Ca-Ru compound Ca₂Ru (Fm3̄m) by hybrid DFT (HSE06) -> formation energy 0.51 eV/atom
Ta-Ag compound Ta₂Ag (I4/mmm) by AM05 (remark: without LO-TO splitting) -> highest Γ-point phonon frequency 178 cm⁻¹
ScGe₂GaSeS₄ (Cm) by MACE-MPA-0 (machine-learned potential) -> wavenumber of the lowest-lying optical phonon at the Brillouin zone centre (negative if imaginary) -111.2 cm⁻¹
zirconium sulfide (ZrS₂) (C2/m) by hybrid DFT (HSE06) -> calculated energy band gap 1.79 eV; vs measured: ZrS2 (1T, P-3m1): band gap 1.68 eV
HgGa₄P₄Te (R3m), -1.2% (0001) biaxial strain by BLYP -> calculated energy band gap 0.00 eV
NiAs-type ScTe, under uniaxial strain of -1.5% in the [112̄0] direction by hybrid DFT (HSE06) -> wavenumber of the lowest-lying optical phonon at the Brillouin zone centre (negative if imaginary) 122.1 cm⁻¹
silver aluminum gallium sulfide (Ag₂AlGaS₄) (I4̄) by r2SCAN+D3(BJ)-ATM -> atomic volume 21.1 A^3/atom
CsNa2CeCl6 (R3) by MACE-MPA-0 (machine-learned potential) -> wavenumber of the lowest-lying optical phonon at the Brillouin zone centre (negative if imaginary) 28.91 cm⁻¹